| compound | space group | case | method | remark | result |
|---|---|---|---|---|---|
| GaN | - | substitutional gold on the gallium site, in its lowest form at each charge | DD-r2SCAN | not checked against measurements | relaxation volume for q = +1, E_F at the VBM 7.9 Å³; relaxation volume in charge state +1 with the Fermi level at the conduction band minimum 14.0 Å³; linear strain dependence of the formation energy under in-plane biaxial tension on (001), defect charge +1, Fermi level pinned at the valence band edge -176 meV/%; strain coefficient of the formation energy for uniaxial stress along [100], tension positive, charge state q = +1, E_F = VBM -59 meV/% |
| 3C-SiC | - | substitutional oxygen on the carbon site adjacent to a missing carbon atom, in its lowest form at each charge | DD-r2SCAN | not checked against measurements | relaxation volume for q = +1, E_F at the VBM -2.4 Å³; relaxation volume in charge state +1 with the Fermi level at the conduction band minimum -2.7 Å³; lower bound over defect orientations of the formation energy change per unit tensile biaxial strain in the (001) plane, charge +1, Fermi level at VBM 8 meV/%; maximum dE_f/dε over defect orientations for biaxial tensile strain in the (001) plane, q = +1, E_F at the VBM 67 meV/%; minimum ∂E_form/∂ε over orientations, uniaxial tension along [110] with lateral relaxation, charge state +1, Fermi level at E_v -112 meV/%; formation energy change per unit tensile strain under [110] uniaxial stress, highest value over orientations, q = +1, E_F at the valence band maximum 184 meV/% |
| polar orthorhombic HfO2 | #29 | substitutional nitrogen on the oxygen site adjacent to interstitial hydrogen, in its lowest form at each charge | DFT (r2SCAN) | not checked against measurements | relaxation volume for q = -2, E_F at the VBM 6.6 Å³; relaxation volume in charge state -2 with the Fermi level at the conduction band minimum 3.0 Å³; linear strain dependence of the formation energy under in-plane biaxial tension on (001), defect charge -2, Fermi level pinned at the valence band edge -67 meV/%; strain coefficient of the formation energy for uniaxial stress along [100], tension positive, charge state q = -2, E_F = VBM 36 meV/% |
| Si | - | interstitial manganese, in its lowest form at each charge | DD-r2SCAN | - | relaxation volume in charge state 0 2.8 Å³; dE_f/dε for biaxial strain in the (001) plane, tension positive, q = 0 -22 meV/%; dE_f/dε for uniaxial stress ∥ [110] (ε > 0 in tension, q = 0, min. over orientations) -18 meV/%; maximum ∂E_form/∂ε over orientations, uniaxial tension along [110] with lateral relaxation, charge state 0 -3 meV/% |
| alpha-Al2O3 | - | substitutional lithium on the aluminum site, in its lowest form at each charge | DFT (r2SCAN) | not checked against measurements | relaxation volume for q = -2, E_F at the VBM 4.2 Å³; relaxation volume in charge state -2 with the Fermi level at the conduction band minimum -11.7 Å³; linear strain dependence of the formation energy under in-plane biaxial tension on (001), defect charge -2, Fermi level pinned at the valence band edge -269 meV/%; strain coefficient of the formation energy for uniaxial stress along [100], tension positive, charge state q = -2, E_F = VBM -95 meV/% |